First-principles data

[r²SCAN ΔSCF] a-InGaZnO4, O atom (of a hydroxyl; neighbours Zn at 1.97 Å (which has 4 O), Zn at 2.10 Å (5 O), In at 2.18 Å (6 O); H at 0.993 Å; 0.99 Å from the defect) at interstitial H (charge -1; as a hydroxyl; nearest metals Zn at 2.4 Å, Zn at 2.5 Å, Zn at 2.6 Å, In at 2.6 Å and Ga at 2.8 Å) (remark: a learned potential made the glass; it may ionize in a larger cell; metals trap two of the electrons, and in HSE06 such forms are almost never as stable as charge +1; without the cell's charged background, about 0.2 eV higher per unit of positive charge): O 1s core-level binding energy shift relative to the O average in the defect-free film = 1.44 eV
[TASK] O-vacancy defect near the interface of an amorphous SiO2 film on amorphous InGaZnO4 (model #2), 3.2 Å from interface 1 on the amorphous InGaZnO4 side (remark: one site in one model; a metastable level in HSE06; the glass itself may hold the carrier; a nearby site is lower; a lower state of another sort isn't counted; a lower structure may be missing; the same calculation in HSE06 missed its lab check): thermodynamic charge-state transition energy (+2/+1) measured from the valence band top of amorphous InGaZnO4 = 1.82 eV
[r²SCAN+rVV10] Si(111), with one H on each top Si atom, etch step (*Si)SiI3 + HCl(g) → *SiH + SiI3Cl(g) (HCl breaking the last Si-Si back bond), 1.15 nm² cell (remark: this method missed its lab check on barriers; a lower path may exist): activation barrier relative to the adsorbed reactants = 2.33 eV, transition-state energy minus the sum of the isolated reactant energies = 2.10 eV, reverse barrier height measured from the adsorbed product state = 2.91 eV, effective barrier (largest energy rise from an earlier to a later state along the pathway, including desorption) = 2.33 eV
[ωB97M-V//ωB97X-D3(BJ)] gas-phase abstraction Ru(EtCp)2 + H → Ru(cyclo[C(CH2CH2)CHCHCHCH])(EtCp) + H2 (remark: this method missed its lab check on transition metals' reaction enthalpies): ΔHr(T = 298 K) = -9.9 kJ mol⁻¹, Gibbs free energy of reaction at 100 °C and 1 bar = -20.3 kJ mol⁻¹, Gibbs free energy of reaction at 200 °C and 1 bar = -23.7 kJ mol⁻¹, Gibbs free energy of reaction at 300 °C and 1 bar = -27.3 kJ mol⁻¹, Gibbs free energy of reaction at 400 °C and 1 bar = -31.0 kJ mol⁻¹
[ωB97M-V//ωB97X-D3(BJ)] gas-phase dissociative ionization e⁻ + SnEt3Cl → SnEt3 + Cl⁺ + 2 e⁻ (remark: not checked against measurements): Eth (thermochemical, 0 K) = 17.29 eV
[HSE06] S on Sn's site in free-standing monolayer 1T-SnS2 (remark: such sites, shapes and spins missed their lab check): spin magnetic moment per supercell, charge state +2 = 0.0 μB, spin magnetic moment per supercell, charge state +1 = 1 μB, spin magnetic moment per supercell, charge state 0 = 0.0 μB, spin magnetic moment per supercell, charge state -1 = 1 μB, spin magnetic moment per supercell, charge state -2 = 0.0 μB
[r²SCAN] alpha-Al2O3, Na diffusing interstitially, path: the lowest for long-range travel within one plane, charge +1 (remark: not checked against measurements): migration energy Em at ΔV/V0 = -1.5% (hydrostatic) = 2.808 eV, migration energy Em at ΔV/V0 = +1.5% (hydrostatic) = 2.539 eV, activation energy for migration under -2% biaxial strain in the (001) plane = 2.756 eV, activation energy for migration under +2% biaxial strain in the (001) plane = 2.554 eV, migration energy at -1% strain under uniaxial stress along [100], most favorable orientation = 2.660 eV, migration energy at +1% strain under uniaxial stress along [100], most favorable orientation = 2.613 eV
[PBEsol (partly with r²SCAN force constants) + T-matrix and Boltzmann transport] bixbyite In2O3 (space group Ia-3, #206), Mg replacing In (MgIn), 1 × 10²⁰ cm⁻³ defects in the +1 charge state on C2 indium sites, excluding phonon scattering by free carriers (remark: the same calculation in r2SCAN missed its lab check on dopants that give free carriers; the defect's scattering is probably a little low): ⟨τph-def⁻¹⟩ at 0.5 THz = 0.067 ns⁻¹, ⟨τph-def⁻¹⟩ at 1 THz = 1.0 ns⁻¹, ⟨τph-def⁻¹⟩ at 1.5 THz = 5.5 ns⁻¹, ⟨τph-def⁻¹⟩ at 2 THz = 21 ns⁻¹, ⟨τph-def⁻¹⟩ at 3 THz = 67 ns⁻¹, ⟨τph-def⁻¹⟩ at 4 THz = 80 ns⁻¹